DFT results

According to rVV10, In$_{2}$Ga$_{6}$AsSe$_{7}$ in P1 (pair arrangement: intermediate) (remark: doubtful: the reference from which the result counts may be unsound) has an interaction energy of the pair (negative for attraction) of 0.019 eV.
According to hybrid DFT (HSE06), the TaPt(110) surface in P4/mmm (9.9 Å slab) has a density of states within about 0.2 eV of the Fermi level of 0.549 states/eV per atom.
At the hybrid DFT (HSE06) level, the Ir$_{2}$Ni$_{5}$Ga(110) surface in Fmmm (4.2 Å slab) shows a magnetic moment of 0.79 μB/atom.
According to DFT (LDA), a neutral vacancy on the bromine sublattice (VBr) (next to 1 I) in KIBr$_{6}$ in P$\bar{1}$ (supercell size: 24 atoms) has a net spin moment of the cell of 1 μB and a largest spin moment on one atom of 0.492 μB.